DFT results

- (103) Fe2HoGe2 surface [No. 139]: r²SCAN (remark: on (103), with the saddle 0.14 eV below the gas) barrier to splitting gaseous H2O in r2SCAN 0.00 eV
- (130) Nb4SiC2 surface [No. 63]: r²SCAN (remark: on (130), with the saddle 0.34 eV below the gas) barrier to splitting gaseous H2O in r2SCAN 0.00 eV
- (10-10) Pb2FeHf6 surface [No. 189]: r²SCAN (remark: on (10−10), with the saddle 0.77 eV below the gas) barrier to splitting gaseous H2O in r2SCAN 0.00 eV
- (110) Zr8Mg surface [No. 139]: r²SCAN (remark: on the Zr side of (110), with the saddle 0.74 eV below the gas) barrier to splitting gaseous H2O in r2SCAN 0.00 eV
- (112) ZnNi4La2Si3 surface [No. 115]: r²SCAN (remark: on (112), with the saddle 0.28 eV below the gas) barrier to splitting gaseous H2O in r2SCAN 0.00 eV
- (10-1) Sc3AsTe2 surface [No. 12]: r²SCAN (remark: on (10−1), with the saddle 0.01 eV below the gas) barrier to splitting gaseous H2O in r2SCAN 0.00 eV
- (010) Zr2Sc6N surface [No. 15]: r²SCAN (remark: on (010), with the saddle 0.94 eV below the gas) barrier to splitting gaseous H2O in r2SCAN 0.00 eV
- Ti4TaN4 [I4/m], (001) surface: r²SCAN (remark: on (001), with the saddle 0.05 eV below the gas) barrier to splitting gaseous H2O in r2SCAN 0.00 eV